Calculated properties

Task: estimate the DD-r2SCAN result for N on O's site next to a vacancy of O in ZrSiO4 (space group I41/amd) (in its lowest form at each charge) (remark: not checked against measurements).
Answer: defect relaxation volume in charge state -1 at E_F = E_VBM -0.3 Å^3, defect relaxation volume in charge state -1 at E_F = E_CBM -4.6 Å^3, rate of change of the formation energy with equibiaxial tensile strain in (001), charge -1, Fermi level at the top of the valence band -10 meV/%, rate of change of the formation energy with uniaxial-stress tensile strain along [100], q = -1, Fermi energy at the valence band edge, lowest value over orientations -16 meV/% and formation energy change per unit tensile strain under [100] uniaxial stress, highest value over orientations, q = -1, E_F at the valence band maximum 7 meV/%

Task: estimate the DFT (r2SCAN) result for an O atom (bonded to 1 In, 1 Ga and 2 Zn; 2.65 Å from the defect) at an O vacancy with one H 4.2 Å away (charge -1; as H on metal; the missing O was bonded to 2 In, 1 Ga and 1 Zn; the metals nearest to the vacant site are In at 1.6 Å, In at 2.0 Å, Zn at 2.2 Å, Ga at 3.3 Å and Ga at 3.4 Å) in glassy InGaZnO4 (remark: not checked against measurements; a learned potential made the glass; metals trap two of the electrons, and in HSE06 such forms are almost never as stable as charge +1; without the cell's charged background, about 0.2 eV higher per unit of positive charge; with the core hole its sign may differ).
Answer: initial-state O 1s binding energy relative to the average for oxygen in the defect-free film -0.02 eV and O 1s binding energy shift without final-state effects, relative to the same atom in the absence of the defect 0.16 eV

Q: What does RPBE//rev-vdW-DF2 give for I transfer from adsorbed SiI2OH to the Mo/Si-terminated tetragonal MoSi2(110) surface to give SiIOH* and I* (remark: not checked against measurements)?
A: The energy of reaction with all species adsorbed separately is 0.02 eV.

Q: What does HSE06-D3(BJ)//r2SCAN+rVV10 give for the reaction Mg-O-H* + ZrCl4 → Mg-O-ZrCl3* + HCl (next cycle's ligand exchange; following O-H* + MgCp2 → O-Mg(C5H5)* + CpH and then O-Mg(C5H5)* + H2O → O-Mg(OH)* + CpH; the grafted Mg is bonded to two O and one OH of the surface) on OH-terminated α-cristobalite SiO2(101) with 4.9 OH nm⁻² as single silanols (1.63 nm² supercell) (remark: not checked against measurements; the reference surface relaxed to a lower form; the starting fragment isn't quite the equation's; the surface rearranged as it relaxed)?
A: The E(separated products) − E(separated reactants) is -0.39 eV.

Task: estimate the DFT (r2SCAN) result for Ir_Ag in cubic silver (space group Fm-3m, cubic).
Answer: Bader charge on Ir -0.45 e, local magnetic moment on Ir 0 μ_B and minimum Ir-Ag distance 2.86 Å

Task: estimate the DFT (r2SCAN) result for CdTe (F-43m) with Cl on 6.25% of the Te sites (9.0×10²⁰ cm⁻³) (periodic array of neutral dopants, at the undoped r2SCAN+rVV10 lattice, no spin-orbit coupling) (remark: not checked against measurements; the Fermi level is uncertain; the sampled k-points may miss some valleys).
Answer: penetration of the Fermi level into the conduction band 1.103 eV

Q: What does rev-vdW-DF2 give for Ru(CH3C(CH)CHC(CH2)CH3) adsorbed on Ru(10-15) precovered with 13.3 O per nm² (surface cell area 1.35 nm²) (remark: this method missed its lab check on clean surfaces; the layer rearranges into a higher form than its reference, and a lower one may exist; the search may have missed a lower arrangement of the layer)?
A: The formation energy w.r.t. Ru(s) + CH4(g) + H2(g) is 7.07 eV.

Q: What does r2SCAN+rVV10 give for the band of the S-C stretch of CH2 bonded to C and S (one mode per cell) at the reacting site after the step EtSH → SEt* + H* (EtSH dissociates at a bond to H) on uncovered (111) face of copper (cell area 0.9 nm²) (remark: the product may have lower forms)?
A: The ⟨d⟩ of the stretching bonds is 1.855 Å and the k_∥ (Cartesian, interatomic, along the bond) is 8.2 eV/Å².

Q: What does rev-vdW-DF2 give for a single Cu adatom on monolayer h-BN under 3% of biaxial tension (remark: the same calculation in r2SCAN+rVV10 missed its lab check on barriers)?
A: The E_a for hopping along the fast-diffusion direction is 0.092 eV.

Task: estimate the r2SCAN+rVV10 result for wurtzite GaN with Sr on 4.17% of the cation sites and Hf on 4.17% of the cation sites (stress-free, one quasi-random Ga44Sr2Hf2N48 cell, lowest unconstrained path found for polarization reversal in 48 formula units) (remark: not checked against measurements).
Answer: activation barrier for ferroelectric switching 103.2 meV per formula unit

Q: What does r2SCAN+rVV10//rev-vdW-DF2 give for SiH3N(CH3)2* decomposition to SiH2N(CH3)2* + H* over Co/Si-terminated CoSi(100) with 13.7 atoms/nm² of predeposited silicon (surface cell area 1.17 nm²) (remark: the same calculation in rev-vdW-DF2 missed its lab check on clean surfaces' barriers; the slab's lower magnetic state isn't used)?
A: The barrier height from the adsorbed reactant to the transition state is 0.78 eV and the transition-state energy relative to the gas-phase reactant is -0.29 eV.

Q: What does optB88-vdW//rev-vdW-DF2 give for the reaction Ni(Me-amd)2* → Ni(CH3NC(CH3)NCH2)(Me-amd)* + H* on Al/Ni-terminated NiAl(110) precovered with 11.0 H per nm² (1.64 nm² cell, Me-amd: N,N'-dimethylacetamidinate) (remark: the same calculation in rev-vdW-DF2 missed its lab check on clean surfaces' barriers)?
A: The barrier height from the adsorbed reactant to the transition state is 1.97 eV and the transition-state energy relative to the gas-phase reactant is -1.62 eV.

Task: estimate the r2SCAN ΔSCF on HSE06 geometries result for an O atom (bonded to 1 Si at 1.61 Å and 1 Hf at 1.98 Å with an angle of 155°; 3.2 Å from the defect's centre; 0.9 Å into the amorphous HfO2 from the interface) at a Si dangling bond (backed by three Si) (charge 0; spin moment 1 μB; 0.7 Å into the Si from the interface) in a stack of HfO2-on-silicon system with (001) substrate orientation (remark: atoms' shifts narrowly missed their lab check; one small model of the interface; the mean of any spin-split line).
Answer: E_B(O 1s, with defect) − E_B(O 1s, same atom without defect) -0.05 eV

Q: What does DFT (r2SCAN) give for tetragonal titanium aluminide (space group P4/mmm, tetragonal) (L1₀ lattice, pulled along [101], remaining stresses relaxed) (remark: run without spin, though a magnetic state lies lower at the highest stress)?
A: The bond distance r_Ti–Al (bond with the largest elongation, ε_tensile = 12.5%) is 3.197 Å, the bond distance r_Ti–Al (bond with the largest elongation, ε_tensile = 13.8%) is 3.233 Å, the bond distance r_Ti–Al (bond with the largest elongation, ε_tensile = 15%) is 3.268 Å and the bond distance r_Ti–Al (bond with the largest elongation, ε_tensile = 17.5%) is 3.339 Å.

Q: What does LAK on r2SCAN geometries give for an In atom (bonded to 5 O; 3.27 Å from the defect) at interstitial H (charge -1; as H on metal; nearest metals Ga at 1.5 Å, Ga at 1.7 Å, Ga at 2.9 Å, In at 3.0 Å and In at 3.3 Å) in amorphous ternary oxide containing indium and gallium in a mole ratio of 1 to 1 (remark: such values missed their lab check, which had only other elements; a learned potential made the glass; usually not the lowest form at this charge; the sign means little, as η is near 1)?
A: The C_Q (e²qQ/h) of ¹¹⁵In is -196 MHz.

Q: What does binary-encounter-Bethe (BEB) theory on G0W0 levels//ωB97X-D3(BJ) give for gaseous SiH3(tBu) (name: (tert-butyl)silane) (remark: not checked against measurements)?
A: The σ_ion (total, electron impact, 12 eV) is 0.236 Å², the σ_ion (total, electron impact, 15 eV) is 1.94 Å², the σ_ion (total, electron impact, 20 eV) is 5.88 Å², the σ_ion (total, electron impact, 30 eV) is 11.4 Å², the σ_ion (total, electron impact, 50 eV) is 15.6 Å² and the σ_ion (total, electron impact, 70 eV) is 16.3 Å².

Task: estimate the HSE06+D3(BJ) result for an S vacancy with added NH near the interface of amorphous Al2O3 on monolayer MoS2 (1.5 Å into the monolayer MoS2 from interface 1) (remark: one site in one model; the passivant doesn't stay bonded at the defect; this method missed its lab check).
Answer: isotropic part of the 14N hyperfine tensor at the atom with the largest spin, charge state +1 35.8 MHz

Task: estimate the r2SCAN+rVV10 result for wurtzite ZnO with Cd on 25% of the cation sites ((0001) film at 0% biaxial strain, one quasi-random Zn36Cd12O48 cell).
Answer: mean Born effective charge of zinc at right angles to the c axis 2.14 e, average cc component of the Born effective charge tensor of Zn 2.16 e, mean Born effective charge of cadmium at right angles to the c axis 2.23 e, average cc component of the Born effective charge tensor of Cd 2.28 e, mean Born effective charge of oxygen at right angles to the c axis -2.16 e and average cc component of the Born effective charge tensor of O -2.19 e

Task: estimate the harmonic transition-state theory on optB88-vdW//rev-vdW-DF2 result for the reaction Ti(NH2)Cp2* → TiCp2(NH)* + H* on N/Ti-terminated TiN(100) (remark: the same calculation in rev-vdW-DF2 missed its lab check on barriers).
Answer: log10 of the forward rate constant in s⁻¹ at 200 °C 3.2, log10 of the forward rate constant in s⁻¹ at 300 °C 4.9, log10 of the forward rate constant in s⁻¹ at 400 °C 6.1 and log10 k_b (s⁻¹ per site, unit coverages) at 300 °C 6.2

Task: estimate the r2SCAN-D4/SMD//B3LYP-D4 result for the aqueous cleavage of the Si-Si bond of SiH(SiH3)F-SiH3 (a cluster model of silicon) by NH2O⁻ (3 further explicit waters, etchant at 1 mol/L, associative path) (remark: this method missed its lab check; no saddle was found, so a constrained structure stands in for it).
Answer: ΔG_TS1 relative to the sum of the isolated reactants (Si–O bond making, T = 25 °C) 28.1 kJ/mol and ΔG(TS2, Si–Si cleavage) vs. separated reactants at 25 °C 21.0 kJ/mol

Task: estimate the r2SCAN+rVV10 result for the reaction Si-CH3 + HBr → Si-Br + CH4 of one molecule with one Si-CH3 bond in Si22C22O33H66 supercell representing low-k OSG (SiCOH) with one terminal methyl per Si (initial state with the molecule next to the bond, one site chosen for a low-lying TS, bond length 1.84 Å, attacked Si neighbors: 3 O + 1 C, leaving C neighbors: 3 H + 1 Si, angles to the bond: 111°, 111°, 112°) (remark: the glass is a bond-switching model).
Answer: Bader atomic charge Q of the attacked silicon centre 3.14 e, Bader charge on the leaving C atom -0.78 e, partial charge (Bader) on the molecule's Br -0.29 e and transferred-H Bader charge 0.27 e

Task: estimate the r2SCAN+rVV10 result for GeH4 adsorbed on hydroxylated wurtzite ZnO(10-10), with 3.0 terminal OH, 3.0 bridging OH and 3.0 H2O per nm² (associative (non-dissociative) adsorption at 0.75 nm⁻²).
Answer: adsorbate net charge from Bader analysis 0.01 e and adsorption-induced vacuum level shift -0.01 eV

Q: What does HSE06 ΔSCF on r2SCAN+rVV10 geometries give for an O atom (bonded to C, and to La of the surface; accepting an H bond from O) of intact adsorbed HCOOH on hydroxylated (0001) surface of hexagonal La2O3 with 10.0 OH groups per nm² (surface coverage 0.83 nm⁻²) (remark: its lab check passed, but had no case like this; one of several forms of this termination; the surface is metastable, as it has a lower form; at best metastable, as a reacted form is lower; a bond of the surface opens; a little less sure, as it converged slowly)?
A: The BE(O 1s) relative to E_vac of the surface prior to adsorption (single-line experimental calibration) is 534.38 eV.

Q: What does RPBE ΔSCF on r2SCAN+rVV10 geometries give for an F atom (bonded to Ta of the surface; F-surface Ta 1.91 Å; one of 3 alike) of reacted hexafluorobutadiene (split into C4F2 (on N and Ta) and 4 × F (on Ta)) on clean c-TaN(100) with a distorted structure (surface coverage 0.65 nm⁻²) (remark: not checked against measurements; the thin slab distorts; the surface is metastable, as it has a lower form; the slab is probably too thin, so it may be 0.4 eV off; other products may be lower)?
A: The ΔE_B(F 1s) + Φ(adsorbate-free surface), relative to the average over 6 F bonded to C in gaseous C4F6 is -6.89 eV.

Task: estimate the DFT (r2SCAN) result for Mg on Si's site next to interstitial O in 4H-SiC (space group P63mc) (4H polytype, charge -2, on the Si site with 4 C at 1.88 to 1.89 Å and the C site with 4 Si at 1.88 to 1.90 Å).
Answer: mean Bader charge per atom for 2 C atoms lying 3.1 Å from the defect center -2.75 e, Si Bader charge (one atom, 3.1 Å from the defect center) 2.74 e, Si Bader charge (one atom, 3.6 Å from the defect center) 2.75 e, C Bader charge (one atom, 3.9 Å from the defect center) -2.75 e and Si Bader charge (one atom, 3.9 Å from the defect center) 2.75 e

Task: estimate the rev-vdW-DF2 with HSE06 band edges result for Na_i in sphalerite (zinc sulphide) (Δμ_i = 0 for all elements, relative to the elemental phases) (remark: a lower state may be missing; not checked against measurements).
Answer: ΔH_f (E_F = E_VBM + E_g/2) 0.48 eV and q minimizing the formation energy E_f(q) at E_F = E_g/2 above the VBM 1 e

Task: estimate the HSE06 on r2SCAN+rVV10 geometries result for ZrO2 (Pca2₁) doped with Sn at 6.25% of the cation sublattice ((111) film biaxially strained by +2%, one Zr30Sn2O64 SQS, P reversal in 32 f.u., lowest path found, path unconstrained) (remark: the saddle is unconfirmed).
Answer: calculated bandgap energy (at the transition state) 5.64 eV

Task: estimate the B3LYP-D4/C-PCM result for the first transition state in the aqueous cleavage of the Si-Si bond of Si(OH)3-Si(OH)3 (a cluster model of silicon) by OH⁻ (3 further explicit waters, etchant at 1 mol/L, associative path; at this point: Si-O forms).
Answer: Si–Si_LG distance (LG: leaving group) 2.349 Å, abs(ν_imag) 142 cm-1, forming Si–O bond distance 2.414 Å and angle between the forming bond and the leaving-group bond 81 °

Task: estimate the LAK on r2SCAN geometries result for O-substituted GaP (F-43m, 3.12% O occupancy on the P site, 7.7×10²⁰ cm⁻³) (regularly spaced neutral dopants, constrained to the pristine r2SCAN cell, no SO coupling) (remark: not checked against measurements).
Answer: conduction valley offset ΔE_L from the band edge (undoped host) 0.230 eV and E_c(Γ) − E_CBM in the undoped host 0.665 eV

Q: What does DFT (r2SCAN) give for the Al_Zr–Y_Hf center in ordered Hf0.5Zr0.5O2 (space group Pc, monoclinic) (polar orthorhombic phase, Hf and Zr in alternate (001) planes, charge 0, atom: O with 1 O at 1.51 Å, 1 Al at 2.08 Å, 1 Zr at 2.18 Å and 1 Y at 2.39 Å, 2.1 Å from the defect)?
A: The ground-state partial charge on oxygen from Bader analysis is -0.82 e and the shift in the QTAIM atomic charge of O from its value in the defect-free crystal is 0.50 e.

Q: What does DD-r2SCAN give for the Pt_Si–C_i center in diamond cubic silicon (space group Fd-3m, cubic) (spin state with total moment 1 μB for defect charge +1 and 0 μB for defect charge 0, metastable form of the defect at charge 0) (remark: the same atoms are lower as another defect)?
A: The ΔQ (+1/0) is 1.00 amu^½ Å and the largest single-atom relaxation between charge states +1 and 0 is 0.06 Å.

Q: What does r2SCAN on HSE06 geometries give for Os on Zr's site in monoclinic ZrO2 (space group P21/c) (charge -1, spin 1/2, about C1 symmetry, nucleus: O with 1 Os at 2.01 Å and 2 Zr at 2.01 to 2.15 Å, 2.01 Å from the atom with the most spin)?
A: The quadrupolar coupling constant χ of oxygen-17 is -3.16 MHz and the net spin within the atom's Voronoi cell is 0.045 electrons.